Calculated properties

PBE0-D3(BJ)//ωB97X-D3(BJ) gives the vapor-phase conversion of NiCl2 and GeH3 into NiCl and GeH3Cl by an abstraction mechanism (remark: the same calculation in ωB97M-V missed its lab check on activation energies) a transition-state enthalpy at 298 K (relative to the separated reactants, doublet path, step 1 of 2) of -150.9 kJ/mol. CCSD(T)//ωB97X-D3(BJ) gives the gas-phase reaction between VOCl3 and SiCl2 yielding the insertion product VO(SiCl3)Cl2 (remark: the same calculation in ωB97M-V missed its lab check on activation energies; part of the path wasn't followed, so the barrier may be higher; its basis overbinds saddles with such heavy atoms, so the barrier is probably too low) a transition-state enthalpy at 298 K (relative to the separated reactants, singlet path) of 3.3 kJ/mol. PW6B95-D3(BJ)//ωB97X-D3(BJ) predicts that the gas-phase reaction of Ru(CH2CHCHCH2)(CO)2 with CH4 giving the oxidative-addition product RuH(CH2CHCHCH2)(CH3)(CO)2 (remark: the same calculation in ωB97M-V missed its lab check on activation energies) has a transition-state enthalpy at 298 K (relative to the separated reactants, singlet path, step 2 of 2) of 71.3 kJ/mol. CCSD(T)//ωB97X-D3(BJ) predicts that the gas-phase protolysis SiHCl(NH2)2 + NH3 → SiH(NH2)3 + HCl (remark: the same calculation in ωB97M-V missed its lab check on activation energies) has a transition-state enthalpy at 298 K (relative to the separated reactants, singlet path, step 1 of 2) of 24.6 kJ/mol. r2SCAN-D4//ωB97X-D3(BJ) predicts that the addition CrO2Cl2(g) + NH3(g) → Cr(NH2O)(OH)Cl2(g) (remark: not checked against measurements; part of the path wasn't followed, so the barrier may be higher) has a transition-state enthalpy at 298 K (relative to the separated reactants, triplet path, step 1 of 2) of 114.6 kJ/mol. PW6B95-D3(BJ)//ωB97X-D3(BJ) predicts that the ligand redistribution VCl4(g) + Al(C2H5)3(g) → V(C2H5)Cl3(g) + Al(C2H5)2Cl(g) (remark: not checked against measurements; part of the path wasn't followed, so the barrier may be higher) has a transition-state enthalpy at 298 K (relative to the separated reactants, doublet path) of -28.3 kJ/mol. r2SCAN-D4//ωB97X-D3(BJ) gives the protonolysis reaction SiH2INH2(g) + NH3(g) → SiH2(NH2)2(g) + HI(g) (remark: the same calculation in ωB97M-V missed its lab check on activation energies; a lower saddle may exist) a transition-state enthalpy at 298 K (relative to the separated reactants, singlet path, step 2 of 2) of -6.3 kJ/mol. CCSD(T)//ωB97X-D3(BJ) predicts that the silylation channel of the gas-phase ZrF4 + SiHCl3 reaction leading to Zr(SiCl3)F3 + HF (remark: not checked against measurements; DFT didn't confirm the whole path; its basis overbinds saddles with such heavy atoms, so the barrier is probably too low) has a transition-state enthalpy at 298 K (relative to the separated reactants, singlet path, step 1 of 2) of 168.0 kJ/mol. ωB97M-V//ωB97X-D3(BJ) predicts that the gas-phase reaction of Rh(CH2CHCH2)(CO)2 with SiH4 giving the oxidative-addition product RhH(CH2CHCH2)(SiH3)(CO)2 (remark: this method missed its lab check on activation energies; a lower saddle may exist; part of the path wasn't followed, so the barrier may be higher) has a transition-state enthalpy at 298 K (relative to the separated reactants, singlet path) of 7.2 kJ/mol. PBE0-D3(BJ)//ωB97X-D3(BJ) predicts that the ligand redistribution WH(O)2Cl(g) + AlH3(g) → WH2(O)2(g) + AlH2Cl(g) (remark: not checked against measurements) has a transition-state enthalpy at 298 K (relative to the separated reactants, singlet path, step 1 of 2) of -90.0 kJ/mol. ωB97M-V//ωB97X-D3(BJ) predicts that the gas-phase ligand exchange Rh(hfac)(CO)2 + AlH(CH3)2 → RhH(CO)2 + Al(hfac)(CH3)2 (hfac: hexafluoroacetylacetonate) (remark: not checked against measurements) has a transition-state enthalpy at 298 K (relative to the separated reactants, singlet path, step 2 of 2) of -122.1 kJ/mol. r2SCAN-D4//ωB97X-D3(BJ) predicts that oxygen atom transfer between Ir(CH2CHCH2)(CO)2 and N2O to give IrO(CH2CHCH2)(CO)2 and N2 in the gas phase (remark: the same calculation in ωB97M-V missed its lab check on activation energies; a far lower saddle may exist) has a transition-state enthalpy at 298 K (relative to the separated reactants, singlet path, step 2 of 2) of 167.4 kJ/mol. r2SCAN-D4//ωB97X-D3(BJ) predicts that the protonolysis reaction PtF6(g) + HBr(g) → PtBrF5(g) + HF(g) (remark: the same calculation in ωB97M-V missed its lab check on activation energies; strong spin-orbit coupling is left out) has a transition-state enthalpy at 298 K (relative to the separated reactants, triplet path, step 2 of 2) of -8.4 kJ/mol. CCSD(T)//ωB97X-D3(BJ) predicts that the ligand redistribution PtHCl(CO)2(g) + SiH4(g) → PtH2(CO)2(g) + SiH3Cl(g) (remark: not checked against measurements; its basis overbinds saddles with such heavy atoms, so the barrier is probably too low) has a transition-state enthalpy at 298 K (relative to the separated reactants, singlet path, step 2 of 2) of 72.9 kJ/mol. PW6B95-D3(BJ)//ωB97X-D3(BJ) predicts that the gas-phase protolysis Ir(hfac)(CO)2 + HI → IrI(CO)2 + Hhfac (Hhfac: hexafluoroacetylacetone (enol), hfac: hexafluoroacetylacetonate) (remark: the same calculation in ωB97M-V missed its lab check on activation energies; a far lower saddle may exist) has a transition-state enthalpy at 298 K (relative to the separated reactants, singlet path, step 1 of 2) of 28.5 kJ/mol.